## V$_3$Si$_4$Ge$_2$ [C2]
OFR2 results
remark: doubtful: it includes the strain energy of another functional's geometry
alloy formation enthalpy from the P6222 parent compounds VSi$_2$ and VGe$_2$: 27.17 meV per atom